Simulation summary

Q: What does PBEsol give for neutral interstitial Cl in LaBi2O4Cl in P4/mmm, #123 (32-atom cell, from the pure elements)?
A: The formation energy is 2.42 eV.

Q: What does PET-OMat-S (machine-learned potential) give for a neutral P-on-In antisite (next to 4 As) in In3GaPAs3 in Pmm2 (32-atom cell, from the pure elements)?
A: The formation energy is 1.77 eV.

Task: estimate the r2SCAN result for neutral H in an interstitial position in zinc-blende GaN in F-43m, #216 (32-atom cell, Ga-rich).
Answer: formation energy 3.18 eV

Q: What does PBE give for a neutral Si-on-Ge antisite defect in ordered Ge1.5Si1.5N4 in P-6, #174 (28-atom cell, from the pure elements)?
A: The formation energy is -2.34 eV.

Q: What does SevenNet-l3i5+D3(BJ) (machine-learned potential) give for a neutral Se vacancy (site 3 of 4) in Zn6SSe4Te in P3m1 (36-atom cell, from the pure elements)?
A: The formation energy is 3.82 eV.

Q: What does PET-OMat-S (machine-learned potential) give for a neutral B vacancy in InBPSb in R3m, #160 (28-atom cell, from the pure elements)?
A: The formation energy is 0.67 eV.

Task: estimate the LDA result for a neutral Sn-on-S antisite defect (5-fold site) in PbSnS2 in Amm2, #38 (24-atom cell, from the pure elements).
Answer: formation energy 2.53 eV

Task: estimate the PET-OMat-S (machine-learned potential) result for a neutral Al-on-Cu antisite defect in Hf2CuAl3 in R-3m, #166 (24-atom cell, from the pure elements).
Answer: formation energy -0.12 eV

Q: What does MACE-MPA-0 (machine-learned potential) give for neutral interstitial N in γ-Sn3N4 (28-atom cell, Sn-rich)?
A: The formation energy is 2.85 eV.

Task: estimate the revPBE result for a neutral Al vacancy (site 2 of 2) in InAl2BP4 in P3m1, #156 (32-atom cell, from the pure elements) (remark: doubtful: it includes the strain energy of another functional's geometry).
Answer: formation energy 3.50 eV

Task: estimate the LDA result for a neutral Cu-on-As antisite defect in lautite (CuAsS) (24-atom cell, from the pure elements) (remark: doubtful: it includes the strain energy of another functional's geometry).
Answer: formation energy 0.87 eV

Task: estimate the LDA result for a neutral K vacancy in cubic perovskite KMgF3 (40-atom cell, from the pure elements) (remark: doubtful).
Answer: formation energy 7.34 eV

Q: What does MACE-MPA-0 (machine-learned potential) give for a neutral O vacancy (5-fold site) in K3NbO8 in I-42m (24-atom cell, from the pure elements)?
A: The formation energy is -0.05 eV.

Q: What does MACE-MPA-0 (machine-learned potential) give for a neutral O vacancy (site 1 of 6) in La2LuScO6 in Pm, #6 (30-atom cell, from the pure elements)?
A: The formation energy is 5.11 eV.

Task: estimate the r2SCAN+D3(BJ) result for neutral interstitial Ge in MgGeN2 in R3m, #160 (28-atom cell, from the pure elements) (remark: doubtful: it includes the strain energy of another functional's geometry).
Answer: formation energy 4.03 eV

Task: estimate the LDA result for a neutral Al-on-Ga antisite defect in GaAl2 in C2/c, #15 (36-atom cell, Ga-rich) (remark: doubtful: it includes the strain energy of another functional's geometry).
Answer: formation energy -0.15 eV

Q: What does TPSS give for a neutral Si vacancy in Ti2Pt2GeSi in R3m, #160 (24-atom cell, from the pure elements) (remark: doubtful: it includes the strain energy of another functional's geometry)?
A: The formation energy is 4.06 eV.

Q: What does PBE+D3(BJ) give for a neutral Se vacancy (site 3 of 3) in ordered InSe0.75S0.25 in P3m1, #156 (32-atom cell, from the pure elements)?
A: The formation energy is 2.21 eV.

Task: estimate the LAK result for a neutral N vacancy (site 1 of 4) in Hf2TiN3 in P-3m1, #164 (48-atom cell, from the pure elements) (remark: doubtful: it includes the strain energy of another functional's geometry).
Answer: formation energy 3.09 eV

Task: estimate the SevenNet-0 (machine-learned potential) result for a neutral Li vacancy (site 3 of 3) in Li7Mg in P-6m2, #187 (48-atom cell, Mg-rich).
Answer: formation energy 0.52 eV

Task: estimate the rVV10 result for a neutral Mo vacancy (site 1 of 3) in WMo3S3Te5 in Cm (24-atom cell, from the pure elements).
Answer: formation energy 3.27 eV

Task: estimate the PBE result for a neutral Al-on-La antisite defect in LaYAl2O6 in R32, #155 (40-atom cell, from the pure elements) (remark: doubtful: it includes the strain energy of another functional's geometry).
Answer: formation energy 4.17 eV

Task: estimate the PBE result for a neutral N vacancy in Ti3CN2 in P-3m1, #164 (24-atom cell, from the pure elements).
Answer: formation energy 2.47 eV

Task: estimate the PBEsol result for a neutral Ga vacancy (site 2 of 2) in Lu3GaO6 in R-3, #148 (40-atom cell, from the pure elements).
Answer: formation energy 9.10 eV